DFT results

1. melt-quenched amorphous InGaZnO$_{4}$ (quench rate 3 K/ps), O atom (neighbours Ga at 1.82 Å (which has 4 O), Zn at 1.97 Å (3 O), Zn at 2.02 Å (5 O); 2.73 Å from the defect) at an O vacancy holding one H (charge +1; as H on metal; the missing O was bonded to 1 In, 1 Ga and 1 Zn; nearest metals In at 1.7 Å, Ga at 2.1 Å, Zn at 2.2 Å, Zn at 2.8 Å and Ga at 3.0 Å): r²SCAN (remark: not checked against measurements; a learned potential made the glass; without the cell's charged background, about 0.2 eV higher per unit of positive charge; with the core hole its sign may differ) ΔE$_{B}$(O 1s, initial state) with respect to the pristine-film O average -0.07 eV, initial-state O 1s core-level shift (CLS) from the same atom's binding energy in the pristine structure -0.36 eV